{"compound": "orthorhombic La3Rh3Ga", "space_group": "Cmcm, No. 63", "method": "DFT (r2SCAN)", "interband contribution to ε_2 at 3 eV": 15, "interband contribution to ε_2 at 5 eV": 7.8}